First-principles data

With r2SCAN+D3(BJ), we obtain for TaMo3S7Te (P3m1) ([11-20], [1-100] shear strain component = +6.75%) a density of states within about 0.4 eV of the Fermi energy of 0.219 states/eV per atom, a ΔE vs. the undeformed cell of 21.05 meV/atom and a σ_shear of 5.149 GPa.
Calculations on the Zr-Nb-Ir compound ZrNbIr10 (C2/m) with r2SCAN+SOC yield a density of states within about 0.4 eV of the Fermi energy of 0.720 states/eV per atom.
With SOGGA, we obtain for the nickel silver indium antimonide Ni3Ag6InSb (Cm) a density of states within about 0.4 eV of the Fermi energy of 0.540 states/eV per atom.
Calculations on C10H6Br2AgI4N2 (P-1) with rVV10 (remark: doubtful: a missing or small moment may come from starting with too little spin, or none) yield a density of states within about 0.4 eV of the Fermi energy of 0.123 states/eV per atom.